formula & space group & method & result \\
\hline
tetragonal Au3PtTi8 & #123 & DFT-r2SCAN & absorption cross section per particle volume (C_abs/V) for a small sphere immersed in water, 400 to 700 nm 14 μm²/μm³; absorption cross section per particle volume (C_abs/V) for a small sphere immersed in water, 700 to 1350 nm 4.0 μm²/μm³ \\
orthorhombic InSrY & #62 & DFT-r2SCAN & E_above_hull 27 meV atom⁻¹; cohesive energy E_c 3.23 eV/atom; ρ_calc 4.69 g/cm^3 \\
SrFeSbO5 & C2/c & r2SCAN+U & electron occupation of the 2p subshell per oxygen atom 5.2; DOS-weighted average of E − E_VBM over occupied O 2p states -2.23 eV \\
YScMgCo & P4mm & DFT-r2SCAN & G 37.7 GPa; Young's modulus of elasticity 93.0 GPa; Poisson's coefficient ν 0.23; ρ_calc 4.14 g/cm^3; bulk modulus (K) 57.3 GPa; A^U 0.75 \\
orthorhombic K2N3Re & #63 & DFT-r2SCAN & calculated bandgap energy 0.79 eV \\
orthorhombic AgMg5Pt6 & #71 & DFT-r2SCAN & electron occupation of the 5d subshell per platinum atom 9.4; occupied Pt 5d band centre relative to E_F -3.02 eV; electron occupation of the 4d subshell per silver atom 9.8; occupied Ag 4d band centre relative to E_F -4.80 eV \\
orthorhombic Cl4HRb5 & #71 & r2SCAN+rVV10 & formation enthalpy -1.87 eV/atom \\
Ta3Mo2Pd & P4/mmm & DFT-r2SCAN & unscreened Drude plasma energy 4.60 eV; minimum Drude plasma frequency over polarization directions 4.46 eV; position of the lowest plasmon resonance 14.83 eV; solar energy absorption of an opaque layer 39 %; luminous transmittance of a 10 nm thick film 13 %; spectral width of the hyperbolic regime 0.00 eV \\